Calculated properties

Task: estimate the PBEsol ΔSCF on r2SCAN+rVV10 geometries result for a surface Cu atom (bonded to 9 Cu, and to Cl of the adsorbate; 0.2 Å above the adsorbate-free surface's top heavy atom; one of 3 alike) beside intact adsorbed InCl3 on bare Cu(111) slab (areal coverage of 1.14 per square nanometer) (remark: its lab check passed, but had no case like this; at best metastable, as a reacted form is lower).
Answer: Cu 2p3/2 core-level binding energy (CLBE, Fermi-level reference, aligned to one measured peak) 932.45 eV and Cu 2p3/2 BE shift from the substrate signal -0.36 eV